otherwise H-covered diamond(001)-2×1, reaction SiH3* → SiH2* + H* (decomposition of an adsorbed fragment; the group's H moves to a surface C atom that is bonded to its site) at the two atoms of one dimer (C-SiH3 and bare C), 1.01 nm² cell
functional: r2SCAN+rVV10
net Bader charge of the reacting C atom at the saddle point: -0.11 e
net Bader charge of the reacting Si atom at the saddle point: 2.47 e
net Bader charge of the reacting H atom at the saddle point: -0.40 e

wurtzite AlN [P63mc], Mn on Al's site, charge 0, spin 2, about C3v symmetry, nucleus: Al with 4 N at 1.89 to 1.90 Å, 3.06 Å from the atom with the most spin, mean of 3 alike
functional: HSE
aluminum-27 nuclear quadrupole coupling eQV_zz/h: 1.75 MHz
quadrupolar asymmetry parameter ηQ: 0.50
Voronoi spin population of the atom: 0.003 electrons
l = 0 projected spin population in the atom's PAW sphere: 0.001 electrons
Nd↑ − Nd↓ in the atom's PAW sphere: 0.001 electrons

hafnium oxide [Pca21], polar orthorhombic cell, lattice parameters b < c < a, [010] uniaxial tension, remaining stresses fully relaxed
functional: r²SCAN
ε_trans (⊥ load, ⊥ [100]) at ε_axial = +15%: -3.0 %
ε_trans (⊥ load, ⊥ [100]) at ε_axial = +16.2%: -3.1 %
ε_trans (⊥ load, ⊥ [100]) at ε_axial = +17.5%: -3.0 %

wurtzite zinc oxide, C replacing O, orientationally averaged, 1×10²⁰ cm⁻³ defects in the +4 charge state, C displaced on relaxation into an interstitial–vacancy-like pair, without phonon–carrier scattering
functional: r2SCAN + T-matrix and Boltzmann transport
remark: this method missed its lab check on dopants that give free carriers; the defect's scattering is probably a little low; rough, as an atom is too loosely held to be harmonic
lattice thermal conductivity at 300 K with a boundary scattering length of 20 nm: 6.73 W/m·K
lattice thermal conductivity at 300 K with a boundary scattering length of 100 nm: 9.55 W/m·K
lattice thermal conductivity at 300 K with a boundary scattering length of 1000 nm: 11.4 W/m·K